First-principles data

PBEsol on r2SCAN geometries gives one impact of a neutral 15 eV Ar atom on rearranged form of amorphous Si3N4 with F and NH (incident along the normal, aimed at a point 0.1 Å from the highest Si atom, on a line that passes 0.69 Å from F 0.6 Å above the top and 0.10 Å from Si 0.8 Å below the top, slab at 0 K, at the moment of the greatest force on the projectile) (remark: not checked against measurements; one trajectory, not a mean; a learned potential made the glass) a potential energy relative to the slab at rest and the projectile at infinity of 4.74 eV.

HSE06-D3(BJ)//r2SCAN+rVV10 predicts that the reaction GaCl3* + en(g) → GaCl3(en)* (en = ethylenediamine) at a top Ga atom (originally bonded to 3 O) on bare β-Ga2O3(010) (1.37 nm² cell) (remark: not checked against measurements; a state may be metastable; the surface is metastable, as it has a lower form) has a ΔE_rxn for the ligand-uptake step of -1.98 eV.

rev-vdW-DF2 predicts that Co_2 supported on non-terminated Ge(100) with a p(2×2) buckled-dimer structure (lowest-energy configuration found, surface reaction allowed) (remark: the same calculation in r2SCAN+rVV10 missed its lab check; may include a change of the surface itself; an atom lies within the surface; it reacts with the surface, and a lower structure may well be missing) has an average adatom–adatom binding energy per atom of the cluster, isolated-adatom reference (positive = attractive) of -0.12 eV.

r2SCAN ΔSCF on r2SCAN+rVV10 geometries gives a Zn atom (in C2H5Zn; bonded to C, and to 2 O of the surface) of the adsorbed product of the step O-H* + ZnEt2 → O-ZnEt* + C2H6 on GaAs(110) with one OH adsorbed at each top-layer Ga site and one H at each top-layer As site (adsorbed at a surface density of 0.74 × 10¹⁴ per cm²) (remark: not checked against measurements; the surface is metastable, as it has a lower form; the product may have lower forms) a Zn 2p3/2 binding energy shift with respect to the Zn atom bonded to 2 C in ZnEt2 vapour of -2.28 eV, an initial-state part of the Zn 2p3/2 shift (relative to Zn bonded to 2 C in gaseous ZnEt2) of -0.76 eV and a final-state (screening) part of the Zn 2p3/2 shift (relative to Zn bonded to 2 C in gaseous ZnEt2) of -1.52 eV.

RPBE//rev-vdW-DF2 predicts that Cl transfer to the surface (MoOCl* → MoO* + Cl*) on the Si-terminated Mo3Si(110) slab with a preadsorbed O layer of 11.8 atoms nm⁻² (simulation cell of 1.35 nm² in the surface plane) (remark: the surface itself rearranges; the layer rearranges into a higher form than its reference, and a lower one may exist; the layer has a lower arrangement that the search missed; the barrier may be too high, as the path starts above the reactants' lowest state) has an energy barrier for the surface reaction from the adsorbed initial state of 1.98 eV.

LAK on r2SCAN geometries gives a Zn atom (bonded to 3 O; to 4 O without the defect; 1.81 Å from the defect) at an O vacancy (charge 0; the missing O was bonded to 2 Ga and 2 Zn; nearest metals Ga at 1.3 Å, Zn at 1.8 Å, Zn at 2.0 Å, Ga at 2.4 Å and Ga at 3.2 Å) in In-Ga-Zn oxide (amorphous, 1:2:1 metal atomic ratio) (remark: such values missed their lab check; a learned potential made the glass; includes a lasting rearrangement of the glass) a C_Q(⁶⁷Zn) of 30.2 MHz.

rev-vdW-DF2 gives CH3CNCH3 adsorbate on Ni2Al3(10-11), Al-terminated a net charge of the adsorbed species by Bader analysis of -2.20 e, a work function change upon adsorption at one adsorbate per 1.21 nm² of -0.27 eV and a highest harmonic vibrational frequency of the adsorbate of 2988 cm-1.

RPBE on rescaled r2SCAN geometries gives B trapped at a vacancy of V in V2N (P-31m) (B next to 1 N, including the vacancy's formation, B taken from B2H6 with release of H2, removed V referred to the pure element) (remark: not checked against measurements) a heat of solution without zero-point correction of 2.98 eV and a solution energy E_sol with r²SCAN ZPE of 2.66 eV.